[GFN1-xTB (tight binding)] Se8 Ta1 Ti1 Zr2 [C2/m] (remark: doubtful: it relaxed to a cell whose proportions differ from the given one's by over 8%): DOS within ~0.4 eV of E_F = 0.726 states/eV per atom, Hill shear modulus = 14.04 GPa, Young's modulus (Voigt–Reuss–Hill average) = 38.03 GPa
[GGA-PBEsol] Ti6CN5 [C2/m], -3% biaxial strain in the (001) plane: DOS within ~0.4 eV of E_F = 0.356 states/eV per atom
[optB88-vdW] S2 Se2 W1 Zr1 [Pm]: DOS within ~0.4 eV of E_F = 0.538 states/eV per atom
[TPSS] B4 Re1 Th1 [Cmmm], (001)-plane biaxial strain: +1%: DOS within ~0.4 eV of E_F = 0.271 states/eV per atom
[r2SCAN meta-GGA] RbZrFeAs2 [I-4m2], spins ferromagnetic: DOS within ~0.4 eV of E_F = 0.353 states/eV per atom, degree of spin polarisation around E_F = -96.09 %, largest atomic spin magnetic moment = 3.069 Bohr magnetons
[GGA-PBEsol] Al1 C4 Si1 Ti6 [P-6m2], under biaxial strain of +3% in the (0001) plane, other dimensions fixed: DOS within ~0.4 eV of E_F = 0.316 states/eV per atom, strain energy per atom = 28.99 meV/atom, mean biaxial stress (tension positive) = 12.32 GPa
[PBE+D3(BJ)] O9 Se1 Te2 [P-3m1], external pressure of 16 GPa (remark: doubtful): DOS within ~0.4 eV of E_F = 0.234 states/eV per atom
[RPBE] HfZrTi4N6 [P3m1]: DOS within ~0.4 eV of E_F = 0.390 states/eV per atom
[GGA-PBE] Al1 C6 Ta5 [Pmmm]: DOS within ~0.4 eV of E_F = 0.277 states/eV per atom
[GGA-PBEsol] Pd1 Si2 Ti1 [Pmc21]: DOS within ~0.4 eV of E_F = 0.535 states/eV per atom
[r2SCAN+D3(BJ)] Al3 B5 N8 [P3m1], external pressure of 2 GPa: DOS within ~0.4 eV of E_F = 0.160 states/eV per atom
[GGA-PBEsol] Fe2 Mo1 [P63/mmc] (remark: doubtful): DOS within ~0.4 eV of E_F = 1.207 states/eV per atom, degree of spin polarisation around E_F = 10.07 %, largest atomic spin magnetic moment = 1.151 Bohr magnetons
[LAK] Mo1 S9 W2 [Cmmm]: DOS within ~0.4 eV of E_F = 0.528 states/eV per atom
[rev-vdW-DF2] Mo3 Re1 Se8 [Imm2]: DOS within ~0.4 eV of E_F = 0.239 states/eV per atom
[GFN1-xTB (tight binding)] WMo2VS8 [Imm2] (remark: doubtful: it relaxed to a cell whose proportions differ from the given one's by over 8%): DOS within ~0.4 eV of E_F = 0.405 states/eV per atom, Hill shear modulus = 22.37 GPa, Young's modulus (Voigt–Reuss–Hill average) = 58.39 GPa, Poisson's ratio (Hill) = 0.305
[GGA-PBEsol] Hf1 N6 Ta3 Zr2 [Pmm2], (010)-plane biaxial strain: -0.5%: DOS within ~0.4 eV of E_F = 0.359 states/eV per atom
[GGA-PBEsol] Rh2NiAgAl12 [I4/mmm], at 8 GPa: DOS within ~0.4 eV of E_F = 0.332 states/eV per atom
[GGA-PBEsol] Cr5B3 [I4/mcm], -1.2% uniaxial strain along [001]: DOS within ~0.4 eV of E_F = 0.767 states/eV per atom
[GGA-PBEsol] SnGeSe4 [P21/c], +1.6% uniaxial strain along [010], other dimensions held (remark: doubtful): DOS within ~0.4 eV of E_F = 0.219 states/eV per atom
[GGA-PBEsol] ordered Si0.25Ge1.75Mo [Pm], under biaxial strain of +1% in the (001) plane, other dimensions fixed: DOS within ~0.4 eV of E_F = 0.143 states/eV per atom, strain energy per atom = 3.504 meV/atom, mean biaxial stress (tension positive) = 3.979 GPa
[DFT-LDA] La5 Sb3 [P63/mcm] (remark: doubtful): DOS within ~0.4 eV of E_F = 0.976 states/eV per atom
[GGA-PBE] Cd2 Mn1 O4 [Fmmm], fixed Pb2MnO4 cell (remark: doubtful): DOS within ~0.4 eV of E_F = 0.082 states/eV per atom
[PBE+U] Mo1 O8 V3 [Cm], external pressure of 9 GPa: DOS within ~0.4 eV of E_F = 0.308 states/eV per atom
[r2SCAN meta-GGA] ordered PbSi0.5Ge1.5 [P3m1]: DOS within ~0.4 eV of E_F = 0.268 states/eV per atom